Calculated properties

According to DFT (PBEsol), BaFe2TiO6 [P4/mmm] (on the lattice of BaFe2ZrO6) (remark: doubtful) has a net moment of 0.51 μB/atom. At the hybrid DFT (HSE06) level, tetragonal Sr2NiTeO6 [I4/m] (uniaxial strain ε = +1% along [001]) (remark: not the ground state) shows a net moment of 0.20 μB/atom. According to DFT (PBE), Ni3Tl2Ga [P63/mmc] has a net moment of 0.00 μB/atom. In the lab, unstrained FePt3 (disordered fcc, Fm-3m) shows a saturation moment per atom of 1 μB (disordered by cold working, low temperature). According to LAK, tetragonal FePt3 [P4/mmm] (biaxially strained by +0.75% in the (001) plane) has a net moment of 0.00 μB/atom. At the DFT (r2SCAN) level, tetragonal EuVSe4 [I41/amd] shows a net moment of 1.01 μB/atom. According to DFT (PBE), NaCl-type GdP has a net moment of 3.50 μB/atom. At the DFT (r2SCAN) level, rhombohedral CoV2RuO6 [R3] (biaxially strained by +2% in the (0001) plane) (remark: doubtful: the run may have ended in a false, metastable or unconverged electronic or spin state) shows a net moment of 0.30 μB/atom. According to DFT (PBEsol), monoclinic Fe3Li3Se4 [Cm] (biaxially strained by -4.5% in the (001) plane) has a net moment of 0.32 μB/atom. At the DFT (PBE) level, hexagonal CuNi [P-6m2] (remark: doubtful) shows a net moment of 0.08 μB/atom. According to WC, TiVO4 [I-4m2] (started as I-4m2) has a net moment of 0.17 μB/atom. At the DFT (r2SCAN) level, cubic TiCo [Pm-3m] shows a net moment of 0.45 μB/atom. At the DFT (PBEsol) level, rhombohedral MgCr4S6 [R-3] shows a net moment of 0.01 μB/atom.